tetragonal Be$_{4}$B (P4/nmm, no. 129), $\mathrm{V_{Be}}^{0}$ (11-fold site), 40-atom cell by HSE12s => density of states within about 0.4 eV of the Fermi level 0.095 states/eV per atom
orthorhombic Zn$_{5}$Rh$_{2}$La (Immm, no. 71) by PBEsol => density of states within about 0.4 eV of the Fermi level 0.462 states/eV per atom
tetragonal Al$_{8}$Fe$_{4}$Lu (I4/mmm, no. 139), $\mathrm{Al_{Fe}}^{0}$, 26-atom cell by HSE06 => density of states within about 0.4 eV of the Fermi level 0.299 states/eV per atom, spin polarisation near the Fermi level -26.84 %, net spin moment of the cell 14.73 μB, largest spin moment on one atom 2.615 μB
Sc3Cu3SiGe2 (P31m), Pt substituting for Cu, 1 in 9 by mBEEF => density of states within about 0.4 eV of the Fermi level 0.275 states/eV per atom
CuF3 (Im-3), Cd substituting for Cu, 1 in 8 by PBEsol => density of states within about 0.4 eV of the Fermi level 0.412 states/eV per atom
tetragonal In$_{3}$PtTi$_{12}$ (P4/mmm, no. 123), $\mathrm{V_{Ti}}^{0}$ (site 2 of 5), 32-atom cell by SG4 => density of states within about 0.4 eV of the Fermi level 1.359 states/eV per atom
tetragonal LaCaSe$_{2}$ (I4$_{1}$/amd, no. 141), $\mathrm{P_{Se}}$, 1 in 16 by optPBE-vdW => density of states within about 0.4 eV of the Fermi level 0.424 states/eV per atom
InTi$_{2}$N MAX phase, $\mathrm{Nb_{Ti}}$, 1 in 16 by PBEsol => density of states within about 0.4 eV of the Fermi level 0.524 states/eV per atom
Hf2ZrSe2Te4 (P3m1) by MS-B86bl => density of states within about 0.4 eV of the Fermi level 0.206 states/eV per atom
tetragonal Co$_{4}$Mn$_{3}$Si (I4/mmm, no. 139), $\mathrm{Al_{Si}}$, 1 in 4 by PBEsol => density of states within about 0.4 eV of the Fermi level 0.611 states/eV per atom, spin polarisation near the Fermi level 79.23 %, net spin moment of the cell 50.97 μB, largest spin moment on one atom 2.806 μB
tetragonal AlTa$_{4}$S$_{8}$ (I-4m2, no. 119) by MN15-L => density of states within about 0.4 eV of the Fermi level 0.442 states/eV per atom
monoclinic CrTi$_{8}$WC$_{10}$ (C2/m, no. 12), $\mathrm{Cr_{Ti}}^{0}$ (site 3 of 4), 40-atom cell by HSE06 => density of states within about 0.4 eV of the Fermi level 0.141 states/eV per atom, spin polarisation near the Fermi level 8.60 %, net spin moment of the cell 7.747 μB, largest spin moment on one atom 2.450 μB
hexagonal AlAg$_{2}$ (P-62m, no. 189), $\mathrm{Ag_{Al}}^{0}$ (site 2 of 2), 27-atom cell by LDA (remark: doubtful) => density of states within about 0.4 eV of the Fermi level 0.198 states/eV per atom
Hf5CuSb3 (P63/mcm) by vdW-DF-cx => density of states within about 0.4 eV of the Fermi level 0.565 states/eV per atom
tetragonal Hf$_{5}$CN$_{4}$ (I4/mmm, no. 139), $\mathrm{V_{Hf}}^{0}$ (next to 4 C and 2 N), 50-atom cell by HISS => density of states within about 0.4 eV of the Fermi level 0.193 states/eV per atom
hexagonal Co$_{6}$MgP$_{4}$ (P-6m2, no. 187), $\mathrm{S_{P}}$ (9-fold site), 1 in 12 by r2SCAN+SOC => density of states within about 0.4 eV of the Fermi level 0.556 states/eV per atom
orthorhombic Cu$_{2}$GeS$_{3}$ (Imm2, no. 44), $\mathrm{P_{S}}$ (next to 3 Cu and 1 Ge), 1 in 15 by r2SCAN => density of states within about 0.4 eV of the Fermi level 0.196 states/eV per atom
tetragonal Zn$_{3}$AgAu$_{12}$ (P4/mmm, no. 123), $\mathrm{Ag_{i}}^{0}$, 32-atom cell by AM05 => density of states within about 0.4 eV of the Fermi level 0.259 states/eV per atom
orthorhombic Ag$_{2}$Au (Immm, no. 71), $\mathrm{Cd_{Au}}$, 1 in 9 by PBEsol => density of states within about 0.4 eV of the Fermi level 0.294 states/eV per atom
orthorhombic BiNa$_{2}$Cs (Pmmn, no. 59), $\mathrm{Ge_{Bi}}$, 25% Ge by PBEsol => density of states within about 0.4 eV of the Fermi level 0.574 states/eV per atom
tetragonal ordered Sr$_{0.25}$Ca$_{0.75}$Mg (P4/mmm, no. 123), $\mathrm{Sr_{Mg}}^{0}$, 32-atom cell by OFR2 => density of states within about 0.4 eV of the Fermi level 0.855 states/eV per atom
trigonal PdZrSi (P31m, no. 157), $\mathrm{Al_{Si}}$ (next to 6 Pd and 3 Zr), 1 in 9 by MS-PBEl => density of states within about 0.4 eV of the Fermi level 0.484 states/eV per atom
rhombohedral Ti$_{4}$Hf$_{4}$C$_{5}$ (R3m, no. 160), $\mathrm{Mo_{Ti}}$ (3-fold site), 25% Mo by r2SCAN => density of states within about 0.4 eV of the Fermi level 0.333 states/eV per atom
monoclinic Zn$_{8}$IrMg$_{3}$ (Cm, no. 8), $\mathrm{V_{Zn}}^{0}$ (site 2 of 4), 36-atom cell by r2SCAN+SOC => density of states within about 0.4 eV of the Fermi level 0.203 states/eV per atom